Simulation summary

compound, space group, case, method, remark, result
Hf2Ti2CN3, R3m, -, PET-OMAD-S (machine-learned potential), -, elastic modulus C44 190.0 GPa; Hill-averaged Poisson ratio 0.233; longitudinal sound speed in the polycrystalline material 6.869 km s⁻¹; transverse elastic wave velocity in the polycrystal 4.054 km s⁻¹; Debye temperature (elastic) 609.6 K
BaPbSn2O6, P4/mmm, -, GGA-PBE, without LO-TO splitting, highest-frequency Γ mode without LO–TO splitting 681 1/cm
PbAl2ZrO6, Imm2, -, GGA-PBEsol, -, mean atomic volume 10.5 Å^3/atom
GaBAsSb, R3m, -, GGA-PBE, -, theoretical density 5.635 g/cm3; ⟨d_NN⟩ 2.281 Å; unit cell dimension a 3.322 Å; c lattice constant 25.64 Å; average distance from the B site to its 4 nearest neighbors 2.113 Å
ordered Si0.5Ge0.5, Cm, -, RPBE, -, mean atomic volume 22.9 Å^3/atom
MgZn2Se3, P3m1, -, MACE-MPA-0 (machine-learned potential), -, ΔH_f -0.89 eV/atom
CsSnCl3, Pm-3m, constrained to the CsGeCl3 lattice, GGA-PBEsol, -, G_Hill 15.19 GPa; E_VRH 41.48 GPa; elastic modulus C11 116.4 GPa; elastic modulus C12 19.06 GPa; elastic modulus C44 5.05 GPa; Hill-averaged Poisson ratio 0.366
Ga4Al2N5P, P3m1, -1.2% (0001) biaxial strain, PET-OMAD-S (machine-learned potential), -, mean atomic volume 12.0 Å^3/atom
Bi4NO4Cl, C2/m, -, LDA, -, electron effective mass m* 0.28 m0
BiSb3SeTe5, Cm, -1.2% (100) biaxial strain, MACE-MPA-0+D3(BJ) (machine-learned potential), -, E(ε) − E(0) 1.624 meV per atom; mean in-plane stress σ_∥ (positive = tensile) -0.705 GPa
HfTiRu2O8, P2/m, +1.2% uniaxial strain along [100], GGA-PBEsol, -, E(ε) − E(0) 0.525 meV per atom; uniaxial normal stress (compression negative) 1.447 GPa
InGa2N3, I-4m2, -, r2SCAN+D3(BJ), -, electron effective mass m* 0.12 m0
LiCuIn2Se4, I-4, -0.5% biaxial strain in the (001) plane, PET-OMat-S (machine-learned potential), -, E(ε) − E(0) 0.188 meV per atom; mean in-plane stress σ_∥ (positive = tensile) -0.233 GPa
rutile MgF2, -, -, GGA-PBE, -, electron effective mass m* 0.53 m0
GeSc2SeTe3, Imm2, "+4.5% (100) biaxial strain, out-of-plane dimension fixed", HSE, -, calculated smallest valence-to-conduction band gap at the same k-point 1.363 eV
YLuPBi, R3m, -, MACE-MPA-0 (machine-learned potential), -, mean atomic volume 25.9 Å^3/atom
SnSi4C5, R3m, -0.5% biaxial strain in the (0001) plane, GGA-PBE, -, electron effective mass m* 0.39 m0
ordered MoS1.5Se0.5, Pmn21, -, GFN1-xTB (tight binding), doubtful: it relaxed to a cell whose proportions differ from the given one's by over 8%, calculated smallest valence-to-conduction band gap at the same k-point 1.300 eV
MgCoO2, R-3m, -, r²SCAN, -, maximum local spin moment 2.657 Bohr magnetons
Nb3CN2, C2/m, -1.5% (001) biaxial strain, GGA-PBEsol, -, DOS near E_F (about ±0.4 eV) 0.418 states/eV per atom; E(ε) − E(0) 9.637 meV per atom; mean in-plane stress σ_∥ (positive = tensile) -9.193 GPa
BeZn3Te4, P3m1, -, GGA-PBEsol, -, static ε_r 10.3
AgCrSeTe, R3m, +1.5% (0001) biaxial strain, GGA-PBE, -, maximum local spin moment 2.791 Bohr magnetons
cubic CaTiO3, Pm-3m, at 6 GPa, GGA-PBEsol, doubtful, directionally averaged hole effective mass (harmonic mean) 1.109 m0
PbGe2Se3, P-3m1, +0.8% (0001) biaxial strain, GGA-PBE, -, mean atomic volume 25.3 Å^3/atom